Task: estimate the HSE06 on r2SCAN geometries result for an O atom (bonded to 1 In, 1 Ga and 2 Zn; 3.71 Å from the defect) at an O vacancy (charge 0; the missing O was bonded to 2 In and 2 Zn; nearest metals In at 1.6 Å, Zn at 1.8 Å, Zn at 2.1 Å, In at 2.3 Å and Ga at 3.7 Å) in amorphous In-Ga-Zn oxide (In:Ga:Zn = 5:1:6) (remark: such values missed their lab check; a learned potential made the glass).
Answer: ¹⁷O quadrupole coupling constant (C_Q) 3.69 MHz

Q: What does HSE06 on r2SCAN geometries give for an In atom (bonded to 5 O; to 6 O without the defect; 3.75 Å from the defect) at interstitial H (charge -1; as H on metal; nearest metals In at 1.8 Å, In at 1.9 Å, Zn at 3.1 Å, In at 3.3 Å and Ga at 3.3 Å) in amorphous In-Ga-Zn oxide (In:Ga:Zn = 4:1:1) (remark: such values missed their lab check, which had only other elements; a learned potential made the glass; usually not the lowest form at this charge; the sign means little, as η is near 1)?
A: The ¹¹⁵In NMR quadrupolar coupling parameter C_Q is 205 MHz.

Q: What does DFT-LDA give for Ge-doped rutile TiO2 (1 Ge replacing Ti in 8 formula units) ((110) film at -2% biaxial strain, space group C2/m, the ideal rutile cell's axes a ≤ b) (remark: not checked against measurements; for one orientation of the dopants)?
A: The lattice parameter along the a axis is 4.516 angstrom, the b is 4.516 angstrom, the unit cell parameter c is 2.858 angstrom, the cell volume per formula unit is 29.12 Å³ and the maximum deviation of the cell angles from 90° is 2.0 deg.

Task: estimate the hybrid DFT (HSE06) result for an iron interstitial defect (Fe_i) in β-Si3N4 [P6_3/m] (net spin 3 μB at charge +1 and 2 μB at charge 0) (remark: such values missed their lab check).
Answer: E(q = +1, Req of q = 0) − E(q = +1, Req of q = +1) 0.54 eV, SHR in charge state +1, from the geometry of charge state 0 6.1, accepting-mode phonon energy ħΩ for charge state +1, along the +1/0 configuration coordinate 74 meV, E(q = 0, Req of q = +1) − E(q = 0, Req of q = 0) 0.51 eV, SHR in charge state 0, from the geometry of charge state +1 5.9 and accepting-mode phonon energy ħΩ for charge state 0, along the +1/0 configuration coordinate 71 meV

Task: estimate the scalar-relativistic MP2 result for a pair of neutral Ti and Os atoms in vacuum (lowest electronic state found, head-on collision, by centre-of-mass energy) (remark: not checked against measurements).
Answer: internuclear separation at closest approach for E = 300 eV 0.838 angstrom, internuclear separation at closest approach for E = 1000 eV 0.628 angstrom and internuclear separation at closest approach for E = 3000 eV 0.4495 angstrom

Task: estimate the LC-ωPBE-D3(BJ)/SMD//B3LYP-D4 result for Ga-O bond breaking by HF(aq) in Ga2O3 modeled as a GaF2(H2O)-OGa(OH)2(H2O) cluster (3 further explicit waters, etchant at 1 mol/L, a path on which the metal first binds the new group) (remark: this method missed its lab check; the change with temperature is unreliable; the metal has fewer neighbors than in many solids, so may react far more easily than its film; the metal may hold too few waters; ωB97M-V's barriers on metals are below measured ones; forms with a further bridge, which can be much lower, were left out).
Answer: lg(k/s⁻¹) per bond from Eyring theory at 80 °C and c(etchant) = 1 mol/L 9.6

Task: estimate the LC-ωPBE-D3(BJ)/SMD//B3LYP-D4 result for the aqueous cleavage of the Si-O bond of SiF3-OB(OH)2 (a cluster model of borosilicate glass) by HF2⁻ (3 further explicit waters, etchant at 1 mol/L, associative path) (remark: this method missed its lab check; no saddle was found, so a constrained structure stands in for it).
Answer: ΔG_TS1 relative to the sum of the isolated reactants (Si–F bond making, T = 25 °C) 22.2 kJ mol⁻¹

Task: estimate the r2SCAN-D4//ωB97X-D3(BJ) result for the ionizing collision of an electron with a free CHFBr2 molecule producing CHFBr + Br⁺ + 2e.
Answer: Eth (thermochemical, 0 K) 14.47 eV

Q: What does ωB97M-V/SMD//B3LYP-D4 give for the aqueous cleavage of the Si-O bond of SiF3-OSi(OH)2F (a cluster model of SiO2) by H3PO4 (3 further explicit waters, etchant at 1 mol/L, associative path) (remark: this method missed its lab check)?
A: The complexation free energy at 25 °C (reactant complex minus separated reactants) is 15.1 kJ mol⁻¹, the ΔG_TS1 relative to the sum of the isolated reactants (Si–O bond making, T = 25 °C) is 20.1 kJ mol⁻¹, the free energy of intermediate 1 (adduct) at 25 °C with respect to the separated reactants is -1.5 kJ mol⁻¹, the G_rel(TS2) at 25 °C (Si–O bond making, isolated reactants = 0) is 30.7 kJ mol⁻¹, the relative free energy at 25 °C of the adduct formed as the second intermediate, with the sum of the isolated reactants set to zero is 9.6 kJ mol⁻¹ and the Gibbs free energy change for forming the third intermediate (adduct) from the isolated reactants at 25 °C is 29.6 kJ mol⁻¹.

Q: What does harmonic transition-state theory on optB88-vdW//rev-vdW-DF2 give for CHCHCCH* + O* → CHCCHC* + OH* on Ru(10-15) (remark: the same calculation in rev-vdW-DF2 missed its lab check on barriers)?
A: The log10 of the forward rate constant in site⁻¹ s⁻¹ at 200 °C and unit coverages is -0.3, the log10 of the forward rate constant in site⁻¹ s⁻¹ at 300 °C and unit coverages is 2.0, the log10 of the forward rate constant in site⁻¹ s⁻¹ at 400 °C and unit coverages is 3.7 and the log10 of the site-normalized backward rate constant in s⁻¹ at unit coverages, 300 °C is 3.5.

Task: estimate the RPBE result for the jump of one host Si atom into a neighboring Si vacancy in ScSi [Cmcm] (3.99 Å jump with fractional vector -1, 0, 0) (remark: not checked against measurements; not relaxed in its magnetic state).
Answer: energy barrier Eb 3.67 eV

Task: estimate the ωB97X-D3(BJ) result for the gas-phase protolysis Ir(CH2CHCH2)(CO)3 + CH3OH → Ir(CH3O)(CO)3 + CH3CHCH2.
Answer: r(Ir–O) for the bond formed in the first product 1.97 angstrom, Mayer bond order of the new Ir-O bond in the first product 0.71, charge on Ir in the first product from Hirshfeld population analysis 0.04 e, new H–C bond length in the second product 1.10 angstrom and Mayer bond order of the new H-C bond in the second product 0.96

Q: What does optB88-vdW//rev-vdW-DF2 give for the reaction AlH(CH3)2Cl* + ScCl2* → AlH(CH3)Cl* + Sc(CH3)Cl2* on the Al/Sc-terminated Al3Sc(111) surface (remark: the same calculation in rev-vdW-DF2 missed its lab check; the saddle is only one stage's, and another may be higher; the barrier may be too low, as DFT didn't follow the whole path; DFT didn't follow the whole path)?
A: The reaction barrier referenced to the separately adsorbed reactants is 0.40 eV.

Task: estimate the DD-r2SCAN result for hafnium incorporated on the aluminum sublattice (Hf_Al) in α-Al2O3 (net spin 0 μB at charge +1 and 1 μB at charge 0) (remark: such values missed their lab check).
Answer: E(q = +1, Req of q = 0) − E(q = +1, Req of q = +1) 1.16 eV, SHR in charge state +1, from the geometry of charge state 0 15, accepting-mode phonon energy ħΩ for charge state +1, along the +1/0 configuration coordinate 70 meV, E(q = 0, Req of q = +1) − E(q = 0, Req of q = 0) 1.17 eV, SHR in charge state 0, from the geometry of charge state +1 15 and accepting-mode phonon energy ħΩ for charge state 0, along the +1/0 configuration coordinate 70 meV

Q: What does hybrid DFT (HSE06) give for the vacancy–aluminum complex (V_O–Al_Si) in low quartz (SiO2) (charge 0, spin 1/2, about C1 symmetry, nucleus: O with 2 Si at 1.60 to 1.62 Å, 1.6 Å from the atom with the most spin, the lower in isotropic coupling's size of 2 such) (remark: this charge is never the stable one)?
A: The oxygen-17 hyperfine interaction tensor eigenvalue closest to zero is -25.2 MHz, the principal component of A(¹⁷O) with the second-largest magnitude is -26.0 MHz, the ¹⁷O principal hyperfine coupling constant (largest in magnitude) is -61.6 MHz and the core contribution to the ¹⁷O Fermi contact term is 9.09 MHz.

Task: estimate the B2GP-PLYP-D3(BJ)//ωB97X-D3(BJ) result for the gas-phase dissociative electron attachment e⁻ + AgMe → Ag⁻ + CH3 (remark: not checked against measurements).
Answer: Eth (thermochemical, 0 K) 0.63 eV